Simulation summary

According to DFT (LDA), Ga$_{2}$BSbP$_{2}$ (P1) (remark: doubtful: the gap is so narrow that the bands may be inverted) has a directionally averaged hole effective mass (harmonic mean) of 0.175 m₀.
At the revPBE level, Ge$_{5}$C$_{3}$ (P$\bar{4}$3m) (remark: doubtful) shows a VRH shear modulus G of 87.84 GPa, a VRH Young's modulus of 210.3 GPa, a c$_{11}$ of 208.9 GPa, a c$_{12}$ of 69.16 GPa, a c$_{44}$ of 102.4 GPa and a Hill-averaged Poisson ratio of 0.197.